First-principles data

## hexagonal B2LaRu3 (P6/mmm, #191)
PET-MAD-S 1.6 (machine-learned potential) results
bulk modulus B: 185 GPa

## monoclinic I4PbSn (P2/m, #10)
PET-OMat-S+D3(BJ) (machine-learned potential) results
bulk modulus B: 13 GPa

## monoclinic As3GaIn5P3 (Pm, #6)
MACE-MPA-0+D3(BJ) (machine-learned potential) results
bulk modulus B: 66 GPa

## Be10ZnCdO12 (P1)
MACE-MPA-0 (machine-learned potential) results
bulk modulus B: 172 GPa

## Nb3Mo3C5N (P31m)
GGA-PBEsol results
bulk modulus B: 292 GPa

## MnFePdNi (P4mm)
SevenNet-0 (machine-learned potential) results
bulk modulus B: 92 GPa

## cubic AgLi4Na3S4 (P-43m, #215)
PBE+D3(BJ) results
bulk modulus B: 42 GPa

## monoclinic Mo3S6Se2W (Pm, #6)
PET-OMat-S+D3(BJ) (machine-learned potential) results
bulk modulus B: 56 GPa